Relaxed structures from a DFT study of the aqueous cleavage of the Sn-O bond of SnF3-OSi(OH)3 (a cluster model of a silicate of Sn) by H2O2 (keeping its O-O bond); 3 further explicit waters

They can include metastable forms and fragments. Learned potentials proposed many of the starting structures.

The reactants' complex (3 F, 11 H, 9 O, 1 Si and 1 Sn atoms, singlet), relaxed in B3LYP-D4 in a continuum of water:
25
pbc="F F F"
O -2.398 0.282 -0.506
Si -1.696 -0.043 0.959
O -1.364 -1.649 1.115
O -2.751 0.301 2.163
O -0.335 0.779 1.038
Sn 1.503 1.206 0.397
F 3.371 1.47 -0.213
F 1.843 2.375 1.956
F 0.872 2.693 -0.787
O -0.768 2.048 -2.827
O -0.827 0.622 -2.648
O 1.301 -0.137 -1.285
O 2.213 -0.516 1.513
O 1.054 -2.419 0.128
H -3.284 -0.07 -0.687
H -2.095 -2.279 1.206
H -3.178 1.171 2.182
H -0.155 2.339 -2.107
H -1.501 0.505 -1.922
H 1.194 -1.085 -1.004
H 0.524 0.093 -1.883
H 3.179 -0.583 1.61
H 1.892 -1.385 1.116
H 0.132 -2.363 0.473
H 1.273 -3.356 0.016

The products' complex (3 F, 11 H, 9 O, 1 Si and 1 Sn atoms, singlet), relaxed in B3LYP-D4 in a continuum of water:
25
pbc="F F F"
O 2.033 -0.075 0.117
Si 1.637 1.261 1.013
O 0.587 2.086 0.1
O 2.92 2.162 1.448
O 0.984 0.698 2.411
Sn -1.387 -0.962 -1.833
F -2.717 -0.188 -3.086
F -0.509 -2.118 -3.18
F -2.63 -2.409 -1.296
O 1.163 0.298 -2.591
O -0.12 0.653 -2.038
O -0.083 -1.773 -0.292
O -2.281 0.264 -0.256
O -1.272 -0.842 1.919
H 2.817 -0.596 0.354
H 0.212 1.623 -0.699
H 3.357 2.724 0.79
H 1.698 0.121 -1.786
H 0.917 1.291 3.176
H 0.763 -1.261 -0.202
H -0.507 -1.697 0.607
H -3.251 0.341 -0.297
H -2.044 -0.055 0.666
H -1.749 -1.242 2.662
H -0.537 -0.305 2.295

An intermediate (3 F, 11 H, 9 O, 1 Si and 1 Sn atoms, singlet), relaxed in B3LYP-D4 in a continuum of water:
25
pbc="F F F"
O -0.027 2.441 -2.224
Si -0.48 2.116 -0.699
O -2.078 1.807 -0.528
O -0.115 3.343 0.301
O 0.259 0.709 -0.221
Sn 0.474 -1.119 -1.38
F 1.123 0.059 -2.875
F 2.249 -1.302 -0.539
F 0.753 -2.768 -2.449
O -1.454 -0.829 -2.034
O -2.403 -0.895 -0.945
O 0.755 -2.043 2.596
O 1.15 0.599 2.076
O -0.385 -2.234 0.241
H 0.407 1.708 -2.712
H -2.745 2.434 -0.848
H 0.745 3.785 0.224
H 0.185 -2.264 3.352
H -2.493 0.058 -0.702
H 1.088 -0.347 2.36
H 1.531 -2.623 2.676
H 0.665 0.66 0.78
H 2.094 0.825 2.095
H 0.031 -2.163 1.158
H -1.326 -1.957 0.299

An intermediate (3 F, 11 H, 9 O, 1 Si and 1 Sn atoms, singlet), relaxed in B3LYP-D4 in a continuum of water:
25
pbc="F F F"
O 0.366 -1.661 -1.703
Si 1.216 -1.661 -0.285
O 2.408 -0.527 -0.292
O 1.975 -3.094 -0.072
O 0.197 -1.275 0.881
Sn -1.598 -0.538 1.343
F -3.274 0.433 1.781
F -1.455 -1.191 3.208
F -2.605 -2.115 0.692
O -1.816 0.385 -0.642
O -2.023 -0.446 -1.788
O -0.619 1.294 1.886
O 1.518 1.898 0.545
O -0.296 2.181 -1.447
H 0.798 -1.906 -2.536
H 3.158 -0.608 -0.901
H 1.454 -3.91 -0.117
H -0.736 3.046 -1.453
H -1.155 -0.932 -1.867
H 0.241 1.541 1.4
H -1.186 2.085 1.905
H 1.999 1.077 0.275
H 2.171 2.507 0.923
H 0.43 2.248 -0.778
H -1.169 1.169 -0.96

The products' complex (3 F, 11 H, 9 O, 1 Si and 1 Sn atoms, singlet), relaxed in B3LYP-D4 in a continuum of water:
25
pbc="F F F"
O 2.733 0.488 0.78
Si 1.528 1.365 1.435
O 0.669 2.279 0.409
O 2.178 2.414 2.502
O 0.42 0.349 2.147
Sn -2.151 -0.637 -0.78
F -3.774 0.473 -1.058
F -2.201 -1.432 -2.597
F -3.235 -2.102 0.001
O -0.03 0.655 -2.386
O -0.892 0.926 -1.272
O -0.464 -1.872 -0.244
O -1.997 0.234 1.187
O 1.777 -1.053 -1.254
H 2.492 -0.125 0.042
H 0.054 1.808 -0.215
H 2.879 2.117 3.1
H -0.529 0.995 -3.151
H 0.726 -0.461 2.585
H -0.594 -2.825 -0.392
H 0.44 -1.623 -0.636
H -2.634 -0.089 1.848
H -1.08 0.239 1.614
H 2.318 -1.68 -1.759
H 1.366 -0.445 -1.905

An intermediate (3 F, 11 H, 9 O, 1 Si and 1 Sn atoms, singlet), relaxed in B3LYP-D4 in a continuum of water:
25
pbc="F F F"
O 2.36 -0.766 1.056
Si 2.289 0.583 0.103
O 2.533 1.957 0.965
O 3.525 0.41 -0.959
O 0.83 0.564 -0.575
Sn -0.913 1.541 -0.348
F -0.05 2.844 0.926
F -2.674 2.38 0.025
F -0.623 2.738 -1.912
O -1.733 0.028 -1.567
O -3.132 -0.215 -1.33
O -0.712 -2.189 -1.229
O -0.027 -1.97 1.24
O -1.359 0.31 1.403
H 3.179 -0.994 1.52
H 1.712 2.462 1.144
H 3.773 1.171 -1.505
H -1.165 -1.22 -1.402
H -3.548 0.236 -2.087
H -1.386 -2.879 -1.367
H -0.439 -2.209 -0.243
H -0.133 -2.695 1.875
H 0.917 -1.665 1.282
H -0.918 -0.593 1.41
H -2.306 0.171 1.576
